Computed values

crystal	space group	system	functional	remark	result	observed
SiC	P-6m2	+3.6% (0001) biaxial strain	DFT (LDA)	doubtful	hole effective mass m_h* harmonically averaged over directions 0.707 m0	SiC (6H, P63mc): hole mass 1 m_e (p-type, Hall measurements)
LaTi2NbO7	Cmcm	-	DFT-PBE	-	theoretical band-gap energy 0.00 eV	-
NaInBr4	P3m1	uniaxial strain ∥ [11-20]: -1.5%	optB88-vdW	without LO-TO splitting	highest phonon wavenumber at q = 0 (without LO–TO splitting) 174 cm-1	-
WRuIr2	Pmm2	+1% uniaxial strain along [001]	DFT-PBEsol	-	a 2.729 angstrom; b 4.339 angstrom; unit-cell parameter c 4.811 angstrom; crystallographic density D_x 19.51 g/cm^3; avg. NN distance r_NN 2.683 angstrom; shortest Ir nearest-neighbour distance 2.670 angstrom	-
TiPtS2Se2	P2/m	on the lattice of ZrPtS2Se2	GW (G0W0@PBE)	doubtful: the step to a band edge, which was taken from another method's bands, may not hold here	theoretical band-gap energy 0.84 eV	-
PrVO3	Pm-3m	-	SCAN	doubtful: the run may have ended in a false, metastable or unconverged electronic or spin state	electronic DOS in a window of about ±0.2 eV centered on the Fermi energy 1.499 states/eV per atom; degree of spin polarisation around E_F 99.98 %	-
LaLuO3	C2/m	+2% [100] uniaxial strain, lateral dimensions fixed	DFT (r2SCAN)	-	strain energy per atom 2.906 meV per atom; uniaxial stress (tension positive) 3.632 GPa	-
Na2HgI4	I-4	-2% biaxial strain in the (001) plane	PET-OMat-S (machine-learned potential)	-	volume per atom 46.1 Å³/atom	-